CoNiP [P4/nmm], biaxially strained by -1.5% in the (100) plane / PBEsol+DMFT / largest screened d-shell local moment in the paramagnetic phase: 0.052 μ_B / maximum instantaneous local moment of a d shell: 1.376 μ_B / mass enhancement factor: 1.300
In₄GaSb₅ [I4̄], +6.75% shear deformation between [001] and [100] / PBEsol / E(ε) − E(0): 13.25 meV/atom / shear stress: 1.930 GPa
gadolinium fluoride [P6₃/mmc] / PBEsol / density: 7.456 g/cc / average nearest-neighbor distance: 2.296 Å / a-axis length: 3.962 Å / c-axis lattice parameter: 7.018 Å / average of the 11 shortest interatomic distances from the Gd site: 2.453 Å; vs observed: GdF3 (orthorhombic YF3 type, Pnma): density = 7.047 g/cm³ (X-ray density, X-ray diffraction)
Ta₃NbMo₄ [P4/mmm] / LDA / calculated energy gap: 0.00 eV
Sc₂STe₂ [R3̄m], biaxially strained by +1.6% in the (0001) plane / HSE06 / calculated energy gap: 0.73 eV
Cu₃Te₆BrCl₂ [P1], in the unit cell of Au₃Te₆BrCl₂ / LDA / density of states within about 0.4 eV of the Fermi energy: 0.288 states/eV per atom
Nb₂Sn₃SSe₉ [P3m1], biaxially strained by +4.5% in the (0001) plane / SG4 / calculated energy gap: 0.00 eV
Eu2O3 [P-3m1], on the lattice of Lu2O3 / PBEsol+SOC / net magnetization: 2.38 μ_B/atom
Ru₄CoAu₄ [I4/mmm] / HISS / net magnetization: 1.20 μ_B/atom
EuPt [Cmcm] / PBEsol / E_f: -0.96 eV atom⁻¹
V₃Mn₄Si [R3̄m], +1% axial strain in the [11̄00] direction / PBEsol / c-axis lattice parameter: 19.56 Å / density: 7.380 g/cc / average nearest-neighbor distance: 2.419 Å / smallest first-neighbour distance of vanadium: 2.406 Å / maximum first-shell V–neighbour separation r_max: 2.870 Å / avg. transverse strain ε_T: -0.291 %
C₄SeS₅ [Pc], at 2 GPa / HSE06+D3 / calculated direct gap E_g,dir: 1.575 eV
Ti₃In [Cmcm] / HSE06 / average volume per atom: 17.8 Å³ per atom
dinickel silicide [Fm3̄m] / PBEsol / density: 6.661 g/cc / average nearest-neighbor distance: 2.275 Å / a-axis length: 5.254 Å / average of the 4 shortest interatomic distances from the Ni site: 2.275 Å; vs observed: Ni2Si (orthorhombic, Pnma): density = 7.4 g/cm³ (298 K)
Ti₂AlC MAX phase [P6₃/mmc] / SevenNet-l3i5 (machine-learned potential) / average volume per atom: 14.0 Å³ per atom
La2O3 [Pnma], +1% biaxial strain in the (100) plane / HSE06 / calculated energy gap: 3.92 eV; vs observed: unstrained La2O3 (P-3m1): band gap = 6.0 eV (indirect, approximate)
Sb₄SeTe₅ [Imm2], at 4.5 GPa / r2SCAN-L / density of states within about 0.2 eV of the Fermi energy: 0.609 states/eV per atom
Hf₂Ir₃CuSi₄ [P4̄m2] / HSE06 / bulk modulus: 208 GPa
Ti2FePtCo2Al2 [P-4m2] / PBEsol+SOC / density of states within about 0.2 eV of the Fermi energy: 0.519 states/eV per atom / highest spin moment of any atom: 0.811 μ_B / largest orbital moment magnitude on any atom: 0.011 μ_B
HfV3 [P4/nmm] / HSE06 / E_f: 0.09 eV atom⁻¹
In₃Te₄ [R3̄m], -1.6% axial strain in the [11̄00] direction / rVV10 / density of states within about 0.2 eV of the Fermi energy: 0.260 states/eV per atom / E(ε) − E(0): 1.326 meV/atom / σ_uniaxial (tensile > 0): -0.822 GPa
Mg2TiVIr2Zn2 [P-4m2] / PBEsol / E_f: -0.32 eV atom⁻¹
P₃Cl₁₄Br [I4/m] / rSCAN (remark: doubtful: it includes the strain energy of another functional's geometry) / E_f: -0.72 eV atom⁻¹
TaVO₄ [Pmc2₁] / LDA / net magnetization: 0.33 μ_B/atom